Computed values

Ba2Te2SeS (P1), ε_biax = -2.4% in the (001) plane by vdW-DF => calculated bandgap 0.25 eV
Ga2Al2N3As (Cmm2) by SCAN => calculated bandgap 0.00 eV
stannite Cu2ZnSiTe4 (I-42m), -2.4% biaxial strain in the (100) plane by HISS+SOC => calculated bandgap 1.14 eV; vs experimental value: unstrained Cu2ZnSiTe4 (tetragonal, I-42m): band gap 1.47 eV
ordered Ge0.125Si0.875 (R3), at the lattice parameters of SnSi7 by GFN1-xTB (tight binding) (remark: doubtful: so small a gap may close between the k-points) => calculated bandgap 0.07 eV